Simulation summary

Within HISS, the (101̄0) surface plane of EuCdSn (P6₃mc) (12.7 Å film) (remark: doubtful: it includes the strain energy of another functional's geometry) is found to have a surface energy γ of 1.14 J/m^2.